{"compound": "Tc3Mo/a-SiO2", "method": "r²SCAN", "remark": "a learned potential made the glass", "effective work function [eV]": 4.286, "work function of the parted electrode [eV]": 4.135}
{"compound": "cubic yttrium dititanate (110) on an orthorhombic magnesium dititanate (001) substrate", "method": "r²SCAN+rVV10", "work of separation [J/m²]": 1.36, "shortest distance across [Å]": 1.91, "interface dipole [eV]": -1.03}
{"compound": "titanium disilicide (021) (Cmcm)/fluorite calcium fluoride (111)", "method": "r²SCAN+rVV10 with HSE06 band edges", "remark": "this method failed a lab check: a barrier's change between two metals on one substrate", "electron barrier [eV]": 3.71, "hole barrier [eV]": 5.78}
{"compound": "cubic MgAu(110) on a fcc aluminum(110) substrate", "method": "r²SCAN+rVV10", "work of separation [J/m²]": 1.76, "shortest distance across [Å]": 2.53, "contact potential [eV]": -0.03}
{"compound": "tetragonal BaZrN2(001) on a tetragonal lanthanum copper oxyselenide (102) substrate", "method": "r²SCAN+rVV10", "work of separation [J/m²]": 1.06, "shortest distance across [Å]": 1.90, "interface dipole [eV]": -2.03}
{"compound": "orthorhombic germanium selenide (100) deposited on fluorite-type mercuric fluoride (111)", "method": "r²SCAN+rVV10 with HSE06 band edges", "valence offset (film less substrate) [eV]": 2.27, "conduction offset (film less substrate) [eV]": 1.12}
{"compound": "orthorhombic AlInN2(010) [wurtzite (10-10)] on a 4H silicon carbide (11-20) substrate", "method": "r²SCAN+rVV10", "work of separation [J/m²]": 2.75, "shortest distance across [Å]": 1.59, "interface dipole [eV]": -0.89}
{"compound": "Ir3Zr on amorphous SiO2", "method": "r²SCAN", "remark": "a learned potential made the glass", "effective work function [eV]": 4.328, "work function of the parted electrode [eV]": 3.850, "unrelaxed work of separation [J/m²]": 1.401}
{"compound": "cubic titanium carbide (100)/triclinic In4Sn3O12(01-1)", "method": "r²SCAN+rVV10 with HSE06 band edges", "remark": "this method failed a lab check: a barrier's change between two metals on one substrate", "electron barrier [eV]": -0.42, "hole barrier [eV]": 3.20}
{"compound": "tetragonal tin dioxide (100) on a rhombohedral KPrTe2(10-14) substrate", "method": "r²SCAN+rVV10", "work of separation [J/m²]": 1.00, "shortest distance across [Å]": 2.37, "interface dipole [eV]": 1.43}
{"compound": "tetragonal silver aluminum selenide (103) deposited on tetragonal copper indium diselenide (103), lattice match 2", "method": "r²SCAN+rVV10", "remark": "not checked against measurements", "valence offset (film less substrate) [eV]": -0.81, "conduction offset (film less substrate) [eV]": 0.95}
{"compound": "rhombohedral PdCoO2(0001) on a rhombohedral Bi2GeTe4(0001) substrate", "method": "r²SCAN+rVV10", "remark": "this method failed a lab check: work of separation", "work of separation [J/m²]": 2.28}
{"compound": "monoclinic CuAl(11-2) on a tetragonal silver indium sulfide (101) substrate", "method": "r²SCAN+rVV10", "shortest distance across [Å]": 2.29, "interface dipole [eV]": -0.52}
{"compound": "I-42d CuAlS2(101) on P-4m2 AlInP2(100) [zincblende (110)]", "method": "r²SCAN+rVV10 with HSE06 band edges", "valence offset (film less substrate) [eV]": -0.27, "conduction offset (film less substrate) [eV]": 0.68}
{"compound": "Fm-3m Co(111) on P63/mmc SrAgP(0001)", "method": "r²SCAN+rVV10", "shortest distance across [Å]": 2.24, "interface dipole [eV]": 0.59}
{"compound": "P42/mnm TiO2(100) on F-43m AlSb(110)", "method": "r²SCAN+rVV10", "work of separation [J/m²]": 1.08, "shortest distance across [Å]": 1.79, "interface dipole [eV]": 0.11}
{"compound": "tetragonal Cr5B3(001)/orthorhombic indium(I) iodide (010)", "method": "r²SCAN+rVV10 with HSE06 band edges", "remark": "this method failed a lab check: a barrier's change between two metals on one substrate", "electron barrier [eV]": 0.62, "hole barrier [eV]": 0.79}
{"compound": "amorphous SiO2/largely crystalline HfO2 with an oxide layer of 50% Mo and 50% P", "method": "r²SCAN with HSE06's opening", "remark": "a learned potential made the glass", "calculated slab gap [eV]": 3.094}
{"compound": "F-43m BN(110) on P-3m1 Li2CeN2(10-11)", "method": "r²SCAN+rVV10", "work of separation [J/m²]": 1.15, "shortest distance across [Å]": 1.45, "interface dipole [eV]": 2.56}
{"compound": "gallium nitride (0001) with a dizirconium silicide overlayer", "method": "r²SCAN", "interface energy [J/m²]": -0.63}
{"compound": "tetragonal AlGaAs2(100) [zincblende (110)] deposited on tetragonal cadmium silicon arsenide (110)", "method": "r²SCAN+rVV10 with HSE06 band edges", "remark": "not checked against measurements", "valence offset (film less substrate) [eV]": -0.06, "conduction offset (film less substrate) [eV]": 0.23}
{"compound": "Os3Pt/a-HfO2", "method": "r²SCAN", "remark": "a learned potential made the glass; this method failed a lab check: effective work function on HfO₂", "effective work function [eV]": 4.679}
{"compound": "NbRe on amorphous HfO2", "method": "r²SCAN with HSE06 band edges", "remark": "a learned potential made the glass; doubtful", "hole barrier [eV]": 3.991}
{"compound": "SiGe(001) with a NbNi3 overlayer", "method": "r²SCAN with HSE06 band edges", "remark": "this method failed its lab check", "electron barrier [eV]": 0.76, "hole barrier [eV]": 0.28}
{"compound": "amorphous SiO2/largely crystalline HfO2 with an oxide layer of 75% Sr and 25% Ge", "method": "r²SCAN", "remark": "a learned potential made the glass", "threshold shift [V]": -0.923, "added thickness [Å]": 2.516, "energy per cation from its crystalline oxide [eV]": -0.871}
{"compound": "crystalline Mo3ZrN4/a-Al2O3, with 4.5 O/nm² at the interface", "method": "r²SCAN", "remark": "a learned potential made the glass", "work function of the parted electrode [eV]": 5.465}
{"compound": "R-3c LaCuO3(01-12) on P-3m1 CaMg2Sb2(0001)", "method": "r²SCAN+rVV10", "remark": "this method failed a lab check: work of separation", "work of separation [J/m²]": 3.62}
{"compound": "silver(001)–silica(110) (rutile structure) interface", "method": "r²SCAN+rVV10", "remark": "this method failed a lab check: a work of adhesion's change between two substrates", "work of separation [J/m²]": 0.82, "work of adhesion (at most twice the metal's surface energy) [J/m²]": 0.82, "contact angle [degrees]": 112, "expt.": "Ag on SiO2: work of adhesion = 0.174 J/m² (1373 K, liquid metal, in He-5%H2, sessile drop)"}
{"compound": "rhombohedral GST124(0001) deposited on hexagonal tungsten disulfide (0001)", "method": "r²SCAN+rVV10 with HSE06 band edges", "valence offset (film less substrate) [eV]": 0.81}
{"compound": "In0.3125Ga0.6875As/In0.375Al0.625As on InP(001)", "method": "HSE06 with spin–orbit coupling", "electron barrier from the first layer into the second [eV]": 0.660, "hole barrier from the first layer into the second [eV]": 0.362, "calculated first layer's gap [eV]": 0.589, "calculated second layer's gap [eV]": 1.611}
{"compound": "C15 LuIr2(111) on a cubic MgSe2(100) substrate", "method": "r²SCAN+rVV10", "remark": "this method failed a lab check: work of separation", "work of separation [J/m²]": 3.00}
{"compound": "Fm-3m ErAs(100) on P63/mmc WS2(0001)", "method": "r²SCAN+rVV10", "shortest distance across [Å]": 3.46, "interface dipole [eV]": -0.11}